Simulation summary

With GW (G0W0@r2SCAN), we obtain for pentafluorophenylsilver in Cmcm, orthorhombic (shear strain of +3.38% between the [001] and [100] directions) a calculated band gap of 5.00 eV.
With N12-SX, we obtain for Hf<sub>2</sub>ZrS<sub>5</sub>Se in P3m1, trigonal a calculated band gap of 1.28 eV.
With r2SCAN, we obtain for MgHg<sub>5</sub>Te<sub>6</sub> in P3m1, trigonal (+1.5% uniaxial deformation along [11-20]) a calculated band gap of 0.00 eV.
With r2SCAN, we obtain for Pb<sub>4</sub>SrTe<sub>5</sub> in R-3m, rhombohedral ((0001) plane strained biaxially by -1.6%) a calculated band gap of 1.35 eV.
With evGW0@PBEsol, we obtain for Cu<sub>2</sub>InGaSe<sub>4</sub> in I-4, tetragonal a calculated band gap of 2.05 eV.
Calculations on zirconium germanate in I4<sub>1</sub>/a, tetragonal (shear strain of +2.25% between the [100] and [001] directions) with r2SCANh yield a calculated band gap of 5.56 eV.
With r2SCAN, we obtain for Cu<sub>2</sub>MnSiS<sub>3</sub>Se in Cm, monoclinic a calculated band gap of 1.13 eV.
With HSE06, we obtain for TaCu<sub>3</sub> in P6<sub>3</sub>/mmc, hexagonal a calculated band gap of 0.00 eV.
Calculations on SrCa<sub>2</sub>Ga<sub>4</sub>O<sub>9</sub> in R32, rhombohedral (at the lattice parameters of SrCa<sub>2</sub>In<sub>4</sub>O<sub>9</sub>) with GW (G0W0@PBE) yield a calculated band gap of 2.26 eV.
Calculations on Mn<sub>6</sub>GaGe in P4/mmm, tetragonal ((100) plane strained biaxially by -1%) with PBEsol yield a calculated band gap of 0.00 eV.
With HSE06, we obtain for Ni11Si5 in Pm-3m a calculated band gap of 0.00 eV.
Calculations on Cr<sub>4</sub>VSe<sub>8</sub> in P-3m1, trigonal with PBEsol yield a calculated band gap of 0.00 eV.
With HSE06, we obtain for Pd<sub>2</sub>BiTe in P-6m2, hexagonal (-1.2% uniaxial deformation along [1-100]) a calculated band gap of 0.00 eV.
Calculations on Ca2SnO4 in Pbam (+3% biaxial strain in the (100) plane, other dimensions held) with r2SCAN yield a calculated band gap of 3.11 eV. Measurements on unstrained Ca2SnO4 (Pbam) find a band gap of 5.05 eV.
Calculations on La<sub>3</sub>Al<sub>4</sub>Ge<sub>2</sub> in C2/m, monoclinic with HSE06 yield a calculated band gap of 0.00 eV.
Calculations on ordered LaCuAl0.5In0.5Ga2 in Pmm2, No. 25 (using the La2Au2AlInGa4 cell parameters) with HISS+SOC yield a calculated band gap of 0.00 eV.
With LDA, we obtain for Cu3Sn2Sb in P4/mmm a calculated band gap of 0.00 eV.
Calculations on Tl<sub>2</sub>GeI<sub>4</sub> in I4/mmm, tetragonal with PBEsol yield a calculated band gap of 0.63 eV.
With N12, we obtain for Sr<sub>2</sub>Ag<sub>2</sub>PSb in P-6m2, hexagonal (at 1 gigapascals) a calculated band gap of 0.00 eV.
With DD-r2SCANH, we obtain for Ca<sub>3</sub>CdO<sub>4</sub> in Pmmm, orthorhombic a calculated band gap of 4.56 eV.
With GLLB-SC, we obtain for GaSbSe in Cm, monoclinic a calculated band gap of 1.89 eV.
With MGGAC, we obtain for NbPd<sub>2</sub> in Immm, orthorhombic (+1% uniaxial deformation along [100]) a calculated band gap of 0.00 eV.
With HSEsol, we obtain for C<sub>2</sub>HgN<sub>2</sub>Se<sub>2</sub> in P2<sub>1</sub>/c, monoclinic (-3% [010] uniaxial strain, lateral dimensions fixed) a calculated band gap of 3.10 eV.
With DD-r2SCANH, we obtain for SrCa<sub>3</sub>O<sub>4</sub> in Pm-3m, cubic a calculated band gap of 6.20 eV.
Calculations on C<sub>14</sub>H<sub>8</sub>ClNO<sub>2</sub> in P2<sub>1</sub>2<sub>1</sub>2<sub>1</sub>, orthorhombic (at 1.5 gigapascals) with HSE06+D3(BJ) (remark: doubtful: the cell isn't fully relaxed) yield a calculated band gap of 2.74 eV.
With AM05, we obtain for niobium metal ((110) plane strained biaxially by -1.6%) a calculated band gap of 0.00 eV. When unstrained Nb (Im-3m) is measured, the band gap is 0 eV (a metal, no gap).
With HSE06, we obtain for Pd<sub>10</sub>InHgSe<sub>2</sub> in I4/mmm, tetragonal a calculated band gap of 0.00 eV.
Calculations on MgCN2 in R-3m (-1% biaxial strain in the (11-20) plane) with PBEsol yield a calculated band gap of 3.68 eV.
Calculations on Pd2PtAuZn in Cmcm with HSE06 yield a calculated band gap of 0.00 eV.
With r2SCAN+rVV10, we obtain for Mn<sub>2</sub>CrSnS<sub>6</sub> in R3, rhombohedral a calculated band gap of 0.00 eV.
With PBE0-1/3, we obtain for NaLuRhSb in F-43m, cubic a calculated band gap of 1.31 eV.
Calculations on K<sub>3</sub>In<sub>2</sub>Br<sub>5</sub> in I4/mmm, tetragonal ((100) plane strained biaxially by -2.4%) with PBEsol yield a calculated band gap of 1.31 eV.